First-principles data

rev-vdW-DF2 predicts that the band of the rock of CH3 bonded to Si (the highest in wavenumber of 3 such; 3 modes per cell) at the reacting site after the step SiMe3(NMe2) → SiMe3* + NMe2* on unpassivated Si(100) reconstructed into asymmetric dimers with p(2×2) periodicity (cell covering 1.2 square nanometres) (remark: not checked against measurements; the product may have lower forms) has an integrated IR absorption intensity per cell, polarised along the surface normal of 48 km/mol.